DFT results

crystal & system & method & remark & reactive adsorption energy from the gas (negative if exothermic) [eV] \\
\hline
SiHCl$_{3}$ on the clean wurtzite ZnO(10-10) surface & coverage 0.75 per nm², reacted: split into SiHCl2 (on O and Zn) and Cl (on Zn), 1 Si-Cl bond opened & RPBE-D3//r2SCAN+rVV10 & not checked against measurements; other products may be lower & -2.49 \\
H$_{2}$O$_{2}$ on clean In$_{0.5}$Ga$_{0.5}$As(110) & coverage 0.69 per nm², reacted: split into OH (on As) and OH (on Ga), 1 O-O bond opened & ωB97M-V//r2SCAN+rVV10 & the same calculation in r2SCAN+rVV10 missed its lab check; the alloy is an ordered stand-in; other products may be lower & -3.60 \\
H$_{2}$Se adsorbed on the clean m-ZrO$_{2}$(-111) surface & coverage 0.75 per nm², reacted: split into SeH (on Zr) and H (on O), 1 Se-H bond opened & r2SCAN+rVV10 & not checked against measurements; other products may be lower & -1.66 \\
InMe3 adsorbed on β-Si3N4(0001) with 6.0 Cl and 6.0 NH per nm² & coverage 0.67 per nm², reacted: split into InC2H6Cl (with Cl from the surface, unbound) and CH3 (on Si), 1 In-C bond opened & HSE06-D3//r2SCAN+rVV10 & not checked against measurements; other products may be lower & -1.35 \\
PCl$_{3}$(ads) on bare cubic-phase TaN(100), distorted & coverage 0.65 per nm², reacted: split into P (on N and Ta) and 3 × Cl (on Ta), 3 P-Cl bonds opened & r2SCAN+rVV10 & this method missed its lab check; the thin slab distorts; the surface is metastable, as it has a lower form & -7.29 \\
MoCl$_{5}$ + clean bixbyite In$_{2}$O$_{3}$(111) system & coverage 0.56 per nm², reacted: split into MoOCl3 (with O from the surface, on In and O) and 2 × Cl (on In), 2 Mo-Cl bonds opened & rev-vdW-DF2//r2SCAN+rVV10 & not checked against measurements; other products may be lower & -5.10 \\
XeF$_{2}$/GaN(0001) with OH and H$_{2}$O on the top-layer Ga atoms in a 3:1 ratio & coverage 0.95 per nm², reacted: split into Xe (unbound) and 2 × F (on Ga), 2 Xe-F bonds opened & RPBE-D3//r2SCAN+rVV10 & not checked against measurements; the slab has an unscreened polarization field; the surface is metastable, as it has a lower form; other products may be lower & -0.23 \\
acetic acid adsorbed on bare rutile GeO2(110) & coverage 0.93 per nm², reacted: split into C2H3O2 (on Ge) and H (on O), 1 O-H bond opened & ωB97M-V//r2SCAN+rVV10 & depends on the slab's thickness; other products may be lower & -2.76 \\
SiH2(NHtBu)2 adsorbed on Ge(100)-(2×1), with one OH and one H on each dimer, and every OH on the same side of the row & coverage 0.39 per nm², reacted: split into SiC8H22N2O (with OH from the surface, unbound) and H (on Ge), 1 Si-H bond opened & RPBE-D3//r2SCAN+rVV10 & not checked against measurements; other products may be lower & -1.34 \\
SiF$_{4}$ on the unpassivated, Ti-terminated (111) surface of TiN & coverage 1.08 per nm², reacted: split into SiF3 (on Ti) and F (on Ti), 1 Si-F bond opened & r2SCAN+rVV10 & this method missed its lab check; the slab's magnetism is unchecked; the slab's magnetism is probably much exaggerated; other products may be lower & -3.04 \\
HBr on unterminated 4H-SiC(11-20) & coverage 0.93 per nm², reacted: split into Br (on Si) and H (on C), 1 Br-H bond opened & HSE06-D3//r2SCAN+rVV10 & the same calculation in r2SCAN+rVV10 missed its lab check; other products may be lower & -3.39 \\
CF$_{2}$ adsorbed on α-cristobalite SiO$_{2}$(101) with 4.9 NH$_{2}$ per nm² & coverage 0.61 per nm², reacted: CH2NF2 (with NH2 from the surface, on Si) & HSE06-D3//r2SCAN+rVV10 & not checked against measurements; the surface is metastable, as it has a lower form; other products may be lower & -2.10 \\
O$_{2}$ on clean TaC(100) & coverage 0.78 per nm², reacted: split into 2 × O (on Ta), 1 O-O bond opened & vdW-DF2 & the same calculation in r2SCAN+rVV10 missed its lab check; other products may be lower & -7.04 \\
Si$_{2}$Cl$_{6}$ on amorphous HfO$_{2}$ (6.7 F per nm²) & coverage 0.84 per nm², reacted: split into Si2FCl5 (with F from the surface, on Hf) and Cl (on Hf), 1 Si-Cl bond opened & HSE06-D3//r2SCAN+rVV10 & not checked against measurements; one small patch, and a learned potential made the glass; the surface is metastable, as it has a lower form; other products may be lower & -1.48 \\
BCl$_{3}$ adsorbed on fluorinated α-Al$_{2}$O$_{3}$(0001) with 5.1 terminal F and 5.1 bridging F per nm² & coverage 0.73 per nm², reacted: split into BCl2 (on F) and Cl (on Al), 1 B-Cl bond opened & r2SCAN+rVV10 & not checked against measurements; other products may be lower & -0.96 \\
F$_{2}$ on the bare aluminum (111) surface & coverage 0.91 per nm², reacted: split into 2 × F (on Al), 1 F-F bond opened & r2SCAN+rVV10 & this method missed its lab check & -8.49 \\
SiH2I2 adsorbed on bare rutile TiO2(110) & coverage 0.87 per nm², reacted: split into SiH2I (on O and Ti) and I (on Ti), 1 I-Si bond opened & RPBE-D3//r2SCAN+rVV10 & not checked against measurements; depends on the slab's thickness; other products may be lower & -1.93 \\
InMe3 adsorbed on bare WC(0001), ending in W & coverage 1.14 per nm², reacted: split into InCH3 (on W) and 2 × CH3 (on W), 2 In-C bonds opened & rev-vdW-DF2 & the same calculation in r2SCAN+rVV10 missed its lab check & -4.60 \\
CO$_{2}$ on Si(100)-(2×1) with each dimer atom capped by a single F & coverage 0.85 per nm², reacted: 1 of its O on 1 Si, its C on 1 Si, inserted into a surface bond, and in the surface 1 Si-Si bond opened & HSE06-D3//r2SCAN+rVV10 & not checked against measurements; other products may be lower & -0.53 \\
H$_{2}$O$_{2}$ on the bare copper (100) surface & coverage 0.99 per nm², reacted: split into 2 × OH (on Cu), 1 O-O bond opened & r2SCAN+rVV10 & this method missed its lab check; other products may be lower & -4.58 \\
WF$_{6}$ on clean TiC(100) & coverage 0.82 per nm², reacted: split into WF5 (on C and Ti) and F (on Ti), 1 W-F bond opened & rev-vdW-DF2 & the same calculation in r2SCAN+rVV10 missed its lab check; other products may be lower & -2.08 \\
EtSH adsorbed on zinc-blende ZnS(110), with one H2S for each top Zn, a third of them split into SH and H & coverage 0.82 per nm², reacted: its S on 1 Zn, H2S came loose from the slab, and in the surface 1 S-Zn bond opened & RPBE-D3//r2SCAN+rVV10 & not checked against measurements; other products may be lower & -0.48 \\